Calculations on Mn2FeIr2CoAl2 (P-4m2) with PET-OMat-S (machine-learned potential) yield a compression modulus of 197 GPa.